rVV10 run on Zn2HgTe3 in I212121 (remark: doubtful: it includes the strain energy of another functional's geometry) finished: ZnTe–HgTe mixing energy (P6422 endmembers as reference) = 9.722 meV/atom